First-principles data

| Formula | Space group | Case | Functional | Remark | Result |
|---|---|---|---|---|---|
| (110) CoTi surface | Pm-3m | t_film = 8.3 Å | RPBE | doubtful | mean density of states in a window of roughly ±0.2 eV centred on EF 0.855 states/eV per atom |
| (110) rocksalt ScP surface | Fm-3m | t_film = 11.3 Å | GGA-PBE | - | mean density of states in a window of roughly ±0.2 eV centred on EF 0.235 states/eV per atom |
| LuLa | - | (11-20) slab, film thickness ~11 Å | LDA | - | mean density of states in a window of roughly ±0.2 eV centred on EF 1.716 states/eV per atom |
| body-centered cubic Mo | - | - | LDA (VWN) | - | mean density of states in a window of roughly ±0.2 eV centred on EF 0.633 states/eV per atom; mean Fermi speed 7.848 10⁵ m/s |
| Ni2In3 | P-3m1 | (0001) surface, 10.7 Å film | r²SCAN | - | mean density of states in a window of roughly ±0.2 eV centred on EF 0.479 states/eV per atom |
| (0001) AuAg3 surface | P63/mmc | t_film = 9.4 Å | LDA | doubtful | mean density of states in a window of roughly ±0.2 eV centred on EF 0.192 states/eV per atom |
| (100) NbW2Si6 surface | C2/m | t_film = 11.9 Å | GGA-PBE | - | mean density of states in a window of roughly ±0.2 eV centred on EF 0.348 states/eV per atom |
| Ni2GeSi | Pmm2 | (110) surface, 6.9 Å film | GGA-PBE | - | mean density of states in a window of roughly ±0.2 eV centred on EF 0.370 states/eV per atom |